First-principles data

crystal	symmetry	system	functional	remark	surface energy [J/m²]
N₂SbU₂ (100) surface	I4/mmm	7.6 Å thick layer	DFT-r2SCAN	doubtful: it includes the strain energy of another functional's geometry	1.62
Ti4AuIn3	P4/mmm	(110) surface, 10.4 Å film	r2SCAN+SOC	doubtful: it includes the strain energy of another functional's geometry	1.40
Al₄Mn (110) surface	I4/m	13.2 Å thick layer	WC	doubtful: it includes the strain energy of another functional's geometry	1.55
Ir₂La₂P₃Pt₂ (100) surface	I-4m2	4.1 Å thick layer	SOGGA	doubtful: it includes the strain energy of another functional's geometry	1.70
BrLiO₂Po (001) surface	P2₁/m	7.2 Å thick layer	DFT-PBEsol	-	0.78
Mg2MnPd3	P-3m1	(10-10) surface, 3.8 Å film	SevenNet-l3i5 (machine-learned potential)	not the ground state	1.27
Mo₃W₄ (11-20) surface	R3m	6.7 Å thick layer	DFT-r2SCAN	-	3.40
Al₅Ni₂Ti (100) surface	I4/mmm	9.8 Å thick layer	DFT-PBEsol	-	1.93
SrHOI	P63mc	(11-20) surface, 8.4 Å film	MACE-MPA-0 (machine-learned potential)	-	0.30
CaCu₂P₂Sr (11-20) surface	P-3m1	8.0 Å thick layer	r2SCAN+rVV10	-	1.25
AlInSrTe₄ (100) surface	P4/nbm	12.4 Å thick layer	TM	doubtful: it includes the strain energy of another functional's geometry	0.29
MgSnSr (010) surface	Pnma	9.7 Å thick layer	DFT-HSE06	doubtful: it includes the strain energy of another functional's geometry	0.78
Ag₂CuMg (100) surface	I-4m2	7.9 Å thick layer	r2SCAN+rVV10	-	1.29
IrP₂ (010) surface	P2₁/c	14.5 Å thick layer	DFT-HSE06	doubtful: it includes the strain energy of another functional's geometry	1.97
Ir₃Si₂ (11-20) surface	P-3m1	6.0 Å thick layer	DFT-HSE06	doubtful: it includes the strain energy of another functional's geometry	2.48
GeMoZr (001) surface	Pnma	8.3 Å thick layer	PET-OMat-S (machine-learned potential)	-	2.06